HSE06 on r2SCAN geometries predicts that an In atom (neighbours O at 2.08, 2.14, 2.17, 2.17 and 2.23 Å; nearest metal Ga at 3.14 Å; 4.77 Å from the defect) at an O vacancy holding one H (charge 0; as H on metal; the missing O was bonded to 2 Ga; nearest metals Ga at 1.6 Å, Ga at 1.9 Å, Ga at 2.6 Å, In at 3.2 Å and Ga at 3.5 Å) in amorphous oxide of In and Ga in the atomic ratio 1:2 (remark: a learned potential made the glass; it may ionize in a larger cell; this form is never the stable one in HSE06) has a Ns↑ − Ns↓ in the atom's PAW sphere of 0.003 electrons, a p-projected spin density integrated over the atomic PAW sphere of 0.001 electrons and a local d spin magnetization in the PAW sphere of 0.000 electrons.

LAK on r2SCAN geometries predicts that an In atom (neighbours O at 2.06, 2.11, 2.11, 2.17 and 2.20 Å; H at 2.06 Å; nearest metal Zn at 3.17 Å; 2.06 Å from the defect) at interstitial H (charge 0; as H on metal; nearest metals Zn at 1.7 Å, In at 2.1 Å, Ga at 2.7 Å, Zn at 2.8 Å and Ga at 3.0 Å) in a-InGaZnO4 model prepared by cooling at 270 K/ps (remark: a learned potential made the glass; the structure isn't a minimum in HSE06; this form is never the stable one in HSE06) has a Ns↑ − Ns↓ in the atom's PAW sphere of -0.008 electrons, a p-projected spin density integrated over the atomic PAW sphere of -0.003 electrons and a local d spin magnetization in the PAW sphere of 0.018 electrons.

r2SCAN meta-GGA gives a Zn atom (neighbours O at 1.93, 1.97, 2.03 and 2.08 Å; H at 1.72 Å; nearest metal In at 3.02 Å; 1.72 Å from the defect) at interstitial H (charge 0; as H on metal; nearest metals Zn at 1.7 Å, In at 1.9 Å, In at 3.4 Å, In at 3.5 Å and Zn at 3.6 Å) in amorphous multicomponent oxide with In, Ga and Zn cations in a mole ratio of 3:1:1 (remark: a learned potential made the glass; the structure isn't a minimum in HSE06; this form is never the stable one in HSE06) a Ns↑ − Ns↓ in the atom's PAW sphere of -0.014 electrons, a p-projected spin density integrated over the atomic PAW sphere of -0.010 electrons and a local d spin magnetization in the PAW sphere of 0.100 electrons.

LAK on r2SCAN geometries predicts that a Ga atom (neighbours O at 1.87, 1.88, 1.91 and 2.05 Å; nearest metal Ga at 2.75 Å; 1.94 Å from the defect) at an O vacancy holding one H (charge 0; as H on metal; the missing O was bonded to 3 Ga; nearest metals Ga at 1.8 Å, Ga at 1.9 Å, Ga at 2.1 Å, Ga at 3.1 Å and Ga at 3.3 Å) in amorphous Ga2O3 (remark: a learned potential made the glass; this form is never the stable one in HSE06) has a Ns↑ − Ns↓ in the atom's PAW sphere of 0.043 electrons, a p-projected spin density integrated over the atomic PAW sphere of 0.044 electrons and a local d spin magnetization in the PAW sphere of 0.009 electrons.

LAK on r2SCAN geometries predicts that an O atom (neighbours In at 2.04 Å (which has 3 O), In at 2.10 Å (5 O), In at 2.27 Å (5 O); 3.08 Å from the defect) at an O vacancy (charge +1; the missing O was bonded to 4 In; nearest metals In at 1.9 Å, In at 2.2 Å, In at 2.2 Å, In at 2.7 Å and In at 4.0 Å) in amorphous In2O3 (remark: a learned potential made the glass; it may ionize in a larger cell; this form is never the stable one in HSE06) has a Ns↑ − Ns↓ in the atom's PAW sphere of 0.004 electrons and a p-projected spin density integrated over the atomic PAW sphere of 0.054 electrons.

HSE06 on r2SCAN geometries gives a Ga atom (neighbours O at 1.82, 1.83 and 1.88 Å; nearest metal Ga at 3.04 Å; 1.84 Å from the defect) with the most spin in its sphere at an O vacancy (charge +1; the missing O was bonded to 1 Ga and 2 Zn; nearest metals Ga at 1.8 Å, Zn at 2.0 Å, Zn at 2.2 Å, In at 2.9 Å and Ga at 3.4 Å) in amorphous multicomponent oxide with In, Ga and Zn cations in a mole ratio of 5:1:3 (remark: a learned potential made the glass; this form is never the stable one in HSE06) a Ns↑ − Ns↓ in the atom's PAW sphere of 0.049 electrons, a p-projected spin density integrated over the atomic PAW sphere of 0.074 electrons and a local d spin magnetization in the PAW sphere of 0.012 electrons.

LAK on r2SCAN geometries gives an O atom (neighbours Zn at 1.82 Å (which has 3 O), Zn at 1.87 Å (3 O), Zn at 1.88 Å (4 O); 3.6 Å from the defect) at an O vacancy (charge +1; the missing O was bonded to 1 Ga and 3 Zn; nearest metals Zn at 1.7 Å, Zn at 1.9 Å, Zn at 2.2 Å, Zn at 2.9 Å and Ga at 2.9 Å) in amorphous multicomponent oxide with In, Ga and Zn cations in a mole ratio of 1:3:6 (remark: a learned potential made the glass; this form is never the stable one in HSE06) a Ns↑ − Ns↓ in the atom's PAW sphere of 0.003 electrons and a p-projected spin density integrated over the atomic PAW sphere of 0.036 electrons.

LAK on r2SCAN geometries gives an In atom (neighbours O at 2.01, 2.06, 2.09, 2.27 and 2.54 Å; nearest metal Ga at 3.30 Å; 3.92 Å from the defect) at an O vacancy holding one H (charge 0; as H on metal; the missing O was bonded to 1 In and 2 Ga; nearest metals In at 1.6 Å, Ga at 2.0 Å, Ga at 2.7 Å, Ga at 3.5 Å and In at 3.7 Å) in amorphous oxide of In and Ga in the atomic ratio 1:1 (remark: a learned potential made the glass; this form is never the stable one in HSE06) a Ns↑ − Ns↓ in the atom's PAW sphere of 0.002 electrons, a p-projected spin density integrated over the atomic PAW sphere of 0.001 electrons and a local d spin magnetization in the PAW sphere of 0.001 electrons.